harmonic transition-state theory on optB88-vdW//rev-vdW-DF2 run on the reaction Si2H6* → SiH3SiH2* + H* on Si-terminated C54-TiSi2(111) precovered with 8.8 Br per nm², 1.36 nm² cell (remark: the same calculation in rev-vdW-DF2 missed its lab check on clean surfaces' barriers; the surface itself rearranges; the layer rearranges into a higher form than its reference, and a lower one may exist; an adsorbed state may be short-lived; the layer has a lower arrangement that the search missed; the search may have missed a lower arrangement of the layer; may include a further rebuilding of the surface; the layer is metastable) finished: lg(k_rev/s⁻¹) at 300 °C, site-normalised, unit coverages = 3.8
PBEsol ΔSCF on r2SCAN+rVV10 geometries run on silanol-terminated SiO₂ (α-cristobalite, (101) face) with 4.9 single ≡Si–OH sites per nm², O atom (in a molecule with no bond to the surface; bonded to C; accepting 2 H bonds from O) of intact adsorbed acetylacetone (enol), adsorbed at a surface density of 0.61 × 10¹⁴ per cm² (remark: not checked against measurements) finished: chemical shift ΔEb of the O 1s photoelectron line against C-bonded O in acetylacetone vapour = 0.58 eV
r2SCAN + transition-state theory with a kT/h prefactor run on an O vacancy near the interface of amorphous HfO2 on amorphous InGa3Zn2O8, 0.1 Å into the amorphous HfO2 from interface 2, total charge +2, reaction: H in the O vacancy + H on a nearby anion → the vacancy + H2 (remark: one path at one site in one model; not checked against measurements) finished: log10 of the ZPE-corrected reverse rate constant in s⁻¹ at 125 °C = 10.8, log10 of the ZPE-corrected reverse rate constant in s⁻¹ at 400 °C = 11.9
LAK on r2SCAN geometries run on Fd-3m Ge_(1−x)As_x with x = 0.463% (2.0×10²⁰ substitutional As atoms per cm³), neutral dopants in a periodic supercell, undoped r2SCAN lattice parameters, without SOC, CBM taken at L (remark: not checked against measurements) finished: change in energy on doping of the lowest level arising from the conduction band edge splitting = -0.112 eV, spectral weight of the lowest level of the split conduction band edge = 23 %, energy shift on doping of the second-lowest component of the split conduction band minimum = -0.017 eV, spectral weight of the second-lowest sublevel of the split CBM = 75 %
r²SCAN run on amorphous Ga₂O₃, Ga atom (bonded to 5 O at 1.90 to 2.07 Å), defect-free, melt-quenched sample 1 (remark: such values missed their lab check; a learned potential made the glass) finished: C_Q(⁷¹Ga) = 6.6 MHz, η (EFG) = 0.76
PBE0-D3(BJ) run on gas-phase reaction CF2CCHC(CF2)OH → CF2CCC(CF2)OH + H (remark: not checked against measurements) finished: molar reaction enthalpy at 298 K = 364.0 kJ mol⁻¹, ΔrS(298 K, 1 bar) = 138 J/(mol K)
RPBE//PBE0-D3(BJ) run on the gas-phase reaction SiHF3 → SiF2 + HF (remark: not checked against measurements) finished: molar reaction enthalpy at 298 K = 250.2 kJ mol⁻¹
transition-state theory on r2SCAN+rVV10 run on clean copper (111) surface, bis(ethylcyclopentadienyl)ruthenium adsorbed on a full inhibitor layer of iodoethane (bound by EtI → C2H5* + I*; 2.7 per nm²), in-plane cell area 1.48 nm² (remark: not checked against measurements; with estimated vibrations) finished: Arrhenius activation energy of molecular desorption at 250 °C = 0.61 eV, log10 of the frequency factor for molecular desorption in s⁻¹ at 250 °C = 18.2, common logarithm of k_des in s⁻¹ for the molecularly adsorbed species leaving intact at 150 °C = 10.9, common logarithm of k_des in s⁻¹ for the molecularly adsorbed species leaving intact at 250 °C = 12.3